Simulation summary

At the r²SCAN level, an O atom (bonded to 2 Ga and 1 Zn; 2.88 Å from the defect) at interstitial H (charge -1; as H on metal; nearest metals Ga at 1.6 Å, Zn at 2.4 Å, Zn at 2.4 Å, Zn at 2.8 Å and In at 3.0 Å) in a-InGaZnO4 (low density, 5.24 g/cc) (remark: not checked against measurements; a learned potential made the glass; usually not the lowest form at this charge; without the cell's charged background, about 0.2 eV higher per unit of positive charge; with the core hole its sign may differ) shows an O 1s binding energy shift in the initial-state approximation, relative to the O mean in the pristine film of 0.23 eV and a ΔEB(O 1s, initial state) with respect to the same site in the defect-free cell of -0.08 eV.